First-principles data

compound	theory	remark	result
Fdd2 PtF4(010) on P63/mmc Sc2O2S(0001)	r2SCAN+rVV10	-	work of interfacial separation 0.80 J m⁻²; shortest film–substrate distance 2.18 Å; interfacial dipole energy 3.76 eV
F$\bar{4}$3m CuBr(100)/P$\bar{4}$m2 AlGaAs$_{2}$(001) [zincblende (100)] heterojunction, coincidence cell 4	DFT-HSE06	not checked against measurements	hole barrier from CuBr into AlGaAs$_{2}$ 0.12 eV; electron barrier from AlGaAs$_{2}$ into CuBr 0.54 eV
film of Ir(111) on baddeleyite-structured ZrO$_{2}$(001)	r2SCAN+rVV10 with HSE06 band edges	-	barrier height Φ$_{Bn}$ 1.82 eV
GaSb/In$_{0.125}$Al$_{0.1875}$Ga$_{0.6875}$Sb heterojunction (substrate: GaSb(001))	HSE06 with spin–orbit coupling	-	electron barrier from GaSb into In$_{0.125}$Al$_{0.1875}$Ga$_{0.6875}$Sb 0.093 eV; hole barrier from GaSb into In$_{0.125}$Al$_{0.1875}$Ga$_{0.6875}$Sb 0.035 eV; theoretical band gap E$_{g}$ of GaSb 0.589 eV; theoretical band gap E$_{g}$ of In$_{0.125}$Al$_{0.1875}$Ga$_{0.6875}$Sb 0.717 eV
Ti$_{4}$P$_{3}$/ZnO(10$\bar{1}$0)	DFT-r2SCAN	-	interface energy per unit area -0.12 J m⁻²
I4/mmm Sr$_{4}$As$_{2}$O(101)/R$\bar{3}$ ZnSnF$_{6}$(01$\bar{1}$2)	r2SCAN+rVV10	-	work of interfacial separation 1.54 J m⁻²; shortest film–substrate distance 2.37 Å; interfacial dipole energy -3.06 eV
P4/nmm LaOCl(001)/Fm$\bar{3}$m Ir(100)	r2SCAN+rVV10	this method missed its lab check	out-of-plane high-frequency dielectric constant of the film 3.95
P6$_{3}$/mmc Ti$_{2}$AlN(0001)/C2/m Ga$_{4}$GeO$_{8}$(20$\bar{1}$)	r2SCAN+rVV10	this method failed a lab check: work of separation	work of interfacial separation 3.62 J m⁻²
F$\bar{4}$3m ZrCoBi(110)/Fm$\bar{3}$m Li$_{2}$Se(110) heterojunction	r2SCAN+rVV10 with HSE06 band edges	-	hole barrier from ZrCoBi into Li$_{2}$Se 2.75 eV; electron barrier from Li$_{2}$Se into ZrCoBi 0.37 eV
Cmc21 Ca3Ti2O7(100) on F-43m ZnSe(100)	r2SCAN+rVV10 with HSE06 band edges	-	hole barrier from Ca$_{3}$Ti$_{2}$O$_{7}$ into ZnSe -1.85 eV; electron barrier from ZnSe into Ca$_{3}$Ti$_{2}$O$_{7}$ -0.16 eV
Fm$\bar{3}$m YSb(100)/Fm$\bar{3}$m MgO(100)	r2SCAN+rVV10	this method failed a lab check: work of separation	work of interfacial separation 0.51 J m⁻²
amorphous SiO$_{2}$/largely crystalline HfO$_{2}$ with a mixed oxide layer of 75% V and 25% Be	DFT-r2SCAN	a learned potential made the glass	threshold voltage shift ΔV$_{th}$ 0.000 V; thickness increase 3.011 Å; energy per cation with respect to the bulk crystalline oxide -0.020 eV